DFT results

formula; space group; case; theory; remark; strain-induced change in total energy [meV per atom]
tetragonal ordered CuIn0.5Al0.5Se2; I-4, no. 82; +1.5% uniaxial strain along [100]; GGA-PBE; doubtful: it includes the strain energy of another functional's geometry; -0.920